First-principles data

Q: What does r2SCAN+rVV10 give for RhPt5Se12 in C2/m?
A: The field gradient Vzz (Rh) is 4.20 ×10²¹ V/m² and the field gradient's asymmetry (Rh) is 0.02.

Task: estimate the r2SCAN+U shifted to the HSE06 gap result for ReMoNa2O6 in P2_1/c.
Answer: calculated onset above band gap 0.16 eV, onset of direct absorption at 10 per μm 0.69 eV, direct absorption at 589 nm 30 per μm and efficiency of an ideal solar cell 0.5 μm thick by direct absorption 12.7 %

Task: estimate the DFT (r2SCAN) result for Sn4PtPd3Ba2 in P-4m2.
Answer: volume 24.5 Å³/atom

Task: estimate the DFT (r2SCAN) result for AlRhY in P-62m.
Answer: volume 19.1 Å³/atom